Simulation summary

r2SCAN predicts that a S_Si substitutional defect at the Σ5 (210)[001] symmetric tilt GB in NiSi<sub>2</sub> (fluorite) (substitutional at the most compressed Si site, one solute per 1.30 nm²) (remark: not checked against measurements) has a bulk-to-segregation-site energy difference for the solute, substitutional in bulk NiSi<sub>2</sub> as reference (negative = exothermic segregation) of -0.08 eV. transition-state theory on rev-vdW-DF2//r2SCAN+rVV10 predicts that the reaction Ru(tmm)(CO)3 → C7H5O3Ru* + H* (by C-H scission; Ru(tmm)(CO)3 = tricarbonyl(trimethylenemethane)ruthenium) at a full inhibitor layer of aniline (bound by aniline → aniline*; 1.8 per nm²) on bare Pt(111) (1.67 nm² cell, gas at 10 Pa) (remark: not checked against measurements; from a constrained structure, not a true saddle; the inhibitors move aside, over an unknown barrier; the top may be a constrained point on the way into the layer; with estimated vibrations) has a log10(k/s⁻¹) from the adsorbed state at 250 °C of 4.4. RPBE ΔSCF on r2SCAN+rVV10 geometries gives a C atom (bonded to 3 H and C) of intact adsorbed BuSH on Mo(110)-(2×1) with 0.5 ML of O in threefold hollow sites (θ = 0.89 nm⁻²) (remark: its lab check passed, but had no case like this; at best metastable, as a reacted form is lower; the hole is probably overscreened in this small cell) a C 1s core-electron binding energy (CEBE) from E<sub>F</sub> on a scale anchored to one measured line of 284.67 eV. r2SCAN predicts that a missing N atom paired with Mg substituting for Al (VN–MgAl) in w-AlN (charge +2, atom: Mg with 3 N at 1.95 to 1.98 Å, part of the defect) has a QTAIM atomic charge of Mg in the ground state of 1.58 e. ωB97M-V/SMD//B3LYP-D4 gives Si-Si scission by HF<sub>2</sub>⁻(aq) (Si model cluster: Si(OH)<sub>3</sub>-SiH<sub>3</sub>) (explicit solvation by 6 further H2O, 1 mol dm⁻³ etchant, by an associative mechanism) (remark: this method missed its lab check) a ΔG<sub>RC</sub> relative to isolated reactants (T = 25 °C) of 16.6 kJ mol⁻¹, a free energy of the Si–F bond-forming transition state TS1 relative to the isolated reactants at 25 °C of 55.1 kJ mol⁻¹, a G<sub>rel</sub> of the intermediate (adduct, 25 °C, separated reactants as reference) of 42.1 kJ mol⁻¹, a ΔG‡ of TS2 for Si–Si scission with 2 H transfers at 25 °C, measured from the separated reactants of 63.4 kJ mol⁻¹ and a ΔG<sub>PC</sub> relative to isolated reactants (T = 25 °C) of -105.3 kJ mol⁻¹. r2SCAN+rVV10 predicts that an inhibitor layer of pentanenitrile (bound by BuCN → C5H8N* + ½ H2) on bare W(110) (1.48 nm² cell, 0.7 molecules per nm²) has a van der Waals footprint of the molecules as a fraction of the surface area of 0.23, a diameter of the largest gap in the layer of 8.4 Å and a mean h<sub>top</sub> of the molecules, measured from the surface of 4.1 Å. ωB97M-V//ωB97X-D3(BJ) predicts that the gas-phase reaction Rh(CO)<sub>2</sub>(NO)⁻ → Rh(CO)<sub>2</sub> + NO⁻ (remark: not checked against measurements; unsure, as CCSD(T) disagrees) has a reaction energy for dissociation at 0 K of 3.33 eV. transition-state theory on r2SCAN+rVV10 gives the reaction N-H* + SiMe3(OMe) → N-SiMe3* + MeOH (SiMe3(OMe) = methoxytrimethylsilane) on a-Si<sub>3</sub>N<sub>4</sub> with 4.3 NH<sub>2</sub>/nm² and 4.3 NH/nm² (10 Pa gas pressure, 1.16 nm² cell) (remark: this method missed its lab check on sticking probabilities; a higher saddle may lie on the way; its edge-sharing tetrahedra may be unusually reactive; one patch of a glass that a learned potential made; the slab has a lower form) a k<sub>B</sub> T² d ln k/dT for the reaction from the adsorbed state at 250 °C of 1.37 eV, a log10 of the frequency factor for reaction of the adsorbed molecule in s⁻¹ at 250 °C of 10.3, a log10(k/s⁻¹) from the adsorbed state at 250 °C of -2.8, a log10 of the rate constant of the reverse reaction in s⁻¹ at 250 °C of 3.2 and a lg of the reactive collision probability at the surface at 250 °C of -14.4. PBE0-D3(BJ)//ωB97X-D3(BJ) gives the gas-phase dissociative ionization e⁻ + YCl2(OiPr) → YCl(OiPr) + Cl⁺ + 2 e⁻ (remark: not checked against measurements) a reaction threshold energy from thermochemistry at 0 K of 18.18 eV. PBE0-D3(BJ)/SMD//B3LYP-D4 with no outer waters and a literature proton hydration energy predicts that the deprotonation of [Cu(C<sub>3</sub>H<sub>2</sub>O<sub>4</sub>)(H<sub>2</sub>O)<sub>3</sub>] to [Cu(C<sub>3</sub>H<sub>2</sub>O<sub>4</sub>)(OH)(H<sub>2</sub>O)<sub>2</sub>]⁻ and H⁺ in aqueous solution (ligand, in any protonation state: malonate) (remark: the same calculation in ωB97M-V/SMD missed its lab check; the method's mean absolute error on like measurements is 4.1 log units) has a −log K<sub>a</sub> at 25 °C of 9.9. r2SCAN predicts that a Zn atom (neighbours O at 1.88, 1.91 and 1.96 Å; nearest metal Zn at 2.99 Å; 2.03 Å from the defect) at an O vacancy (charge +1; the missing O was bonded to 1 Ga and 2 Zn; nearest metals Ga at 1.7 Å, Zn at 1.9 Å, Zn at 2.0 Å, Ga at 3.1 Å and Zn at 3.2 Å) in gallium zinc oxide (amorphous, 1 Ga per 5 Zn) (remark: a learned potential made the glass; this form is never the stable one in HSE06) has a local s spin magnetization inside the PAW sphere of 0.002 electrons, a p component of the local spin magnetization in the PAW sphere of 0.014 electrons and a d component of the site-projected spin magnetisation (PAW sphere) of 0.015 electrons. transition-state theory on HSE06-D3(BJ)//r2SCAN+rVV10 predicts that the reaction O-H* + SiH(NMe2)3 → O-SiH(NMe2)2* + HNMe2 (SiH(NMe2)3 = tris(dimethylamino)silane) at a full inhibitor layer of (dimethylamino)trimethylsilane (bound by SiMe3(NMe2) + H* → SiC3H9* + C2H7N; 2.8 per nm²) on amorphous SiO<sub>2</sub> with 4.1 OH/nm² (10 Pa gas pressure, 1.45 nm² cell) (remark: not checked against measurements; a higher saddle may lie on the way; an unconfirmed saddle; one patch of a glass that a learned potential made; the by-product is still bonded; the slab has a lower form; with estimated vibrations) has a log10 of the net rate per site in s⁻¹ at 150 °C, for this reaction in the absence of competing ones of -24.7, a log10 of the net rate per site in s⁻¹ at 250 °C, for this reaction in the absence of competing ones of -20.7 and a log10 of the net rate per site in s⁻¹ at 350 °C, for this reaction in the absence of competing ones of -17.9. rev-vdW-DF2 gives the reaction SiH3Br* → SiH3* + Br* on Si-terminated hexagonal MoSi2(10-11) (remark: the saddle is mainly another motion than the bond's breaking; further bonds break past the saddle) a Si-Br bond length in the transition state (breaking bond) of 2.25 Å, an absolute value of the transition-state imaginary frequency, frozen slab of 67 1/cm, a net Bader charge of the adsorbate at the transition state of -0.03 e and a ZPVE correction to the forward barrier height of -0.02 eV. RPBE + transition-state theory with r2SCAN vibrations predicts that Si_ad on Si-terminated C54-TiSi<sub>2</sub>(111) (top atoms shifted to the lowest form found in the cut's own cell, with a the shortest axis and c the longest) (remark: the same calculation in r2SCAN missed its lab check on pure metals' adatoms; a lower path may exist; the path runs obliquely to this direction) has a log10 of the defect diffusion coefficient along [-110] in cm²/s at 300 °C of -7.3, a log10 of the mass-transfer surface diffusivity δ<sub>s</sub>·D<sub>s</sub> in cm^3/s along [-110] at 100 °C, stoichiometric composition of -26.0, a log10 of the mass-transfer surface diffusivity δ<sub>s</sub>·D<sub>s</sub> in cm^3/s along [-110] at 300 °C, stoichiometric composition of -20.3 and a log10 of the mass-transfer surface diffusivity δ<sub>s</sub>·D<sub>s</sub> in cm^3/s along [-110] at 400 °C, stoichiometric composition of -18.7. PBE0-D3(BJ)/SMD//B3LYP-D4 gives Si(CH<sub>3</sub>)<sub>2</sub>F–OSiH<sub>3</sub> + HF<sub>2</sub>⁻(aq) (Si–O cleavage, low-k SiCOH cluster model) (explicit solvation by 3 further H2O, 1 mol dm⁻³ etchant, by an associative mechanism) (remark: this method missed its lab check) a ΔG‡ at 25 °C (maximum rise in G from the reactants or any prior minimum) of 66.6 kJ mol⁻¹ and a log10 k (Eyring, per bond, k in s⁻¹, 25 °C, 1 M etchant) of 1.1. r2SCAN gives interstitial Ni in diamond-cubic Ge in Fd-3m (in its lowest form at each charge) an algebraically smallest eigenvalue of P<sub>ij</sub>, the elastic dipole tensor, in the 0 charge state (positive if the crystal expands) of 2.4 eV, an intermediate eigenvalue of the elastic dipole tensor in charge state 0 (positive for lattice expansion) of 2.4 eV and a largest principal value of the elastic dipole tensor in charge state 0 (positive for lattice expansion) of 5.4 eV. r2SCAN+rVV10 gives an isolated slab with 8 metal-atom layers built from bulk P21/c ZrO<sub>2</sub> in the (-101) orientation (surface peroxide formed by adding 1 O to each face of the 35 Å² cell) (remark: not checked against measurements) an ECoN in cation layer 1 (numbered from the side with the higher vacuum level) of 5.6, an ECoN in cation layer 2 (numbered from the side with the higher vacuum level) of 6.8, an ECoN in cation layer 3 (numbered from the side with the higher vacuum level) of 6.7, an ECoN in cation layer 4 (numbered from the side with the higher vacuum level) of 6.8, an ECoN in cation layer 5 (numbered from the side with the higher vacuum level) of 6.8 and an ECoN in cation layer 6 (numbered from the side with the higher vacuum level) of 6.7. CCSD(T)//ωB97X-D3(BJ) predicts that gaseous P(SH) (name: (sulfanyl)phosphorus) (remark: not checked against measurements; a ground state's spin is unsure) has a vertical ionization energy of 8.37 eV, an adiabatic ionisation energy of 8.27 eV, an E(neutral) − E(anion) with both at the neutral equilibrium geometry of 1.23 eV and an EA_ad of 1.32 eV. transition-state theory on r2SCAN+rVV10 predicts that the reaction CH3* + H* → CH4(g) (recombinative desorption) at neighbouring atoms of two dimers in one row (Ge-CH3 and Ge-H) on otherwise clean Si(001)-(2×1) surface (2.36 nm² simulation cell) (remark: this method missed its lab check on barriers; the reference surface relaxed to a lower form) has a log10(k/s⁻¹) at 400 °C of -4.1, a log10(k/s⁻¹) at 600 °C of -0.2, a log10(k/s⁻¹) at 800 °C of 2.3 and a log10(k/s⁻¹) at 1000 °C of 4.0. HSE06-D3(BJ)//r2SCAN+rVV10 gives the reaction O-H* + Hf(NMe2)4 → O-Hf(NMe2)3* + HNMe2 (Hf(NMe2)4 = tetrakis(dimethylamido)hafnium) at a full inhibitor layer of 2,2,6,6-tetramethyl-3,5-heptanedione (enol) (bound by Hthd + OH* → C11H19O2* + H2O; 1.7 per nm²) on amorphous HfO<sub>2</sub> with 6.7 OH/nm² (1.19 nm² periodic slab model) (remark: not checked against measurements; a surface atom is drawn up, over an unknown barrier; one patch of a glass that a learned potential made) a ΔE<sub>rxn</sub> (separated reactants → adsorbed products) of 0.46 eV and a reaction energy from the separated reactants to the separated products of 0.26 eV. LAK on r2SCAN geometries gives a Ga atom (bonded to 4 O; 3.29 Å from the defect) at interstitial H (charge -1; as H on metal; nearest metals Ga at 1.6 Å, Ga at 2.6 Å, Ga at 3.1 Å, Ga at 3.2 Å and Ga at 3.3 Å) in indium gallium oxide (amorphous, 1 In per 5 Ga) (remark: such values missed their lab check; a learned potential made the glass; usually not the lowest form at this charge) a ⁷¹Ga quadrupolar coupling constant C_Q of -18.2 MHz. rev-vdW-DF2 gives atomic O overlayer on the Al-Ni co-terminated (110) face of NiAl (periodic surface cell of 0.94 square nanometres) (remark: the surface itself rearranges) a work function at a coverage of 10.7 per nm² of 5.43 eV, an average QTAIM (Bader) charge per adsorbate at 10.7 nm⁻² of -1.55 e, a work function at a coverage of 12.8 per nm² of 5.09 eV, an average QTAIM (Bader) charge per adsorbate at 12.8 nm⁻² of -1.54 e, a work function at a coverage of 13.8 per nm² of 4.99 eV and an average QTAIM (Bader) charge per adsorbate at 13.8 nm⁻² of -1.55 e. rev-vdW-DF2 gives the CH<sub>3</sub>CH<sub>2</sub>CH<sub>2</sub>CH<sub>2</sub>/Ru(10-15) adsorption system (remark: this method missed its lab check) a formation energy referenced to gas-phase CH<sub>4</sub> and H<sub>2</sub> of 1.47 eV. r2SCAN-D4//ωB97X-D3(BJ) predicts that the gas-phase dissociative ionization e⁻ + Hthd → (CH3)2CC(OH)CHC(O)C(CH3)3⁺ (rearranged) + CH3 + 2 e⁻ (parent molecule: 2,2,6,6-tetramethyl-3,5-heptanedione (enol)) has a reaction threshold energy from thermochemistry at 0 K of 8.62 eV. transition-state theory on r2SCAN+rVV10 (no better than guessing on published processes) gives the initial uptake of bis(ethylcyclopentadienyl)ruthenium after the inhibitor 2,2,6,6-tetramethyl-3,5-heptanedione (enol) (100 Pa; a layer with a one-molecule gap in each cell wherever it stays) on pristine Cu(111) against a methylated amorphous SiO<sub>2</sub> model of SiOCH bearing 2.8 Si-CH<sub>3</sub> and 1.4 OH groups per nm² (10 Pa precursor partial pressure) (remark: this method missed its lab check on sticking probabilities; first steps on ideal surfaces, not a film's selectivity; one patch of a glass that a learned potential made; the slab may have a lower form; this approach missed its lab check on selectivity; uptake on Cu(111) may be too high; uptake on SiOCH may be too high) a log10 of the Cu(111)/SiOCH uptake rate ratio at 250 °C of 12.1 and a log10 of the Cu(111)/SiOCH uptake rate ratio at 350 °C of 9.5. HSE06+rVV10 on r2SCAN+rVV10 geometries predicts that isolated W atom on free-standing monolayer 1H-MoS<sub>2</sub> stretched biaxially by 2%, with two closest-spaced S vacancies on opposite faces (remark: the same calculation in r2SCAN+rVV10 missed its lab check) has a depth of the deepest binding site below the free-atom energy (positive if bound) of 6.05 eV, an E<sub>TS</sub> − E<sub>free</sub> atom for penetration through the sheet of -4.02 eV, an energy at the global minimum site vs. adatom on the pristine sheet of -1.73 eV and an energy relative to an adatom on the pristine sheet at the transition state for passing through of 0.30 eV. HSE06 + transition-state theory with r2SCAN prefactors predicts that an O vacancy in amorphous In-Zn oxide (In:Zn = 1:2) (156-atom sample no. 2) (remark: a learned potential made the glass; not checked against measurements; corrected for the glass's own relaxation) has an activation energy of the defect diffusion coefficient, charge +2, 100–400 °C of 1.14 eV and a log10 of the frequency factor D<sub>0</sub> for diffusion in cm²/s, charge +2, 100–400 °C of -0.5. r2SCAN gives an In atom (bonded to 5 O; 3.94 Å from the defect) at an O vacancy holding one H (charge +1; as H on metal; the missing O was bonded to 3 In; nearest metals In at 1.6 Å, In at 2.2 Å, In at 2.4 Å, In at 3.1 Å and In at 3.8 Å) in amorphous In2O3 (remark: not checked against measurements; a learned potential made the glass; includes a lasting rearrangement of the glass; without the cell's charged background, about 0.2 eV higher per unit of positive charge; with the core hole its sign may differ) an initial-state contribution to the In 1s binding energy shift from the average over In atoms in the defect-free film of -0.25 eV and an In 1s binding energy shift in the initial-state approximation, relative to the same atom without the defect of -0.35 eV. r2SCAN + T-matrix and Boltzmann transport predicts that Ag substituting for Ga (AgGa) in zinc-blende GaAs ([defect] = 1×10²⁰ cm⁻³, q = -2, ignoring scattering from mobile carriers) (remark: this method missed its lab check on dopants that give free carriers; the defect's scattering is probably a little low) has a mean defect-induced phonon scattering rate at 0.5 THz of 0.035 ns⁻¹, a mean defect-induced phonon scattering rate at 1 THz of 1.1 ns⁻¹, a mean defect-induced phonon scattering rate at 1.5 THz of 100 ns⁻¹, a mean defect-induced phonon scattering rate at 2 THz of 62 ns⁻¹, a mean defect-induced phonon scattering rate at 3 THz of 60 ns⁻¹ and a mean defect-induced phonon scattering rate at 4 THz of 5.3 ns⁻¹. scalar-relativistic LDA gives an isolated pair of neutral As and Rb atoms (lowest electronic state found, head-on collision, by centre-of-mass energy) (remark: not checked against measurements) a distance of closest approach r<sub>0</sub> at E = 1 eV of 2.135 Å, a distance of closest approach r<sub>0</sub> at E = 3 eV of 1.929 Å, a distance of closest approach r<sub>0</sub> at E = 10 eV of 1.663 Å, a distance of closest approach r<sub>0</sub> at E = 30 eV of 1.399 Å, a distance of closest approach r<sub>0</sub> at E = 100 eV of 1.103 Å and a distance of closest approach r<sub>0</sub> at E = 300 eV of 0.841 Å. r2SCAN+rVV10 gives one Ne atom in hydrogenated amorphous silicon carbonitride (SiCN:H) with 39% H (modelled as Si36N22C28H54) (at one cell's bottleneck, in a ring of 13 Si, 10 C and 3 N atoms, centred 2 Å from the nearest atom of the undisturbed glass, closest contact Ne to H 2.12 Å, at the transition state) (remark: the glass is a bond-switching model) a neon partial charge from Bader analysis of -0.03 e, a maximum displacement magnitude among the glass matrix atoms of 0.48 Å and a ΔE<sub>strain</sub> of the amorphous host of 0.07 eV. r2SCAN+rVV10 on r2SCAN geometries gives an extra Na atom in hydrogenated amorphous silicon carbide (SiC:H) with 42% H (charge +1, mean over cells) (remark: not checked against measurements; the glass is a bond-switching model) a migration energy barrier to a distance of 10 Å, referenced to the lowest site of 0.75 eV.